DFT results

ωB97X-D3(BJ) run on gas-phase oxidative addition Mo(EtCp)2 + CH4 → MoH(EtCp)2(CH3) finished: Hirshfeld charge on the Mo in the first reactant = 0.36 e, C-H distance (reacting bond in the second reactant) = 1.10 Å, C-H Mayer bond order (reacting bond in the second reactant) = 1.00, Hirshfeld charge on the C in the second reactant = -0.17 e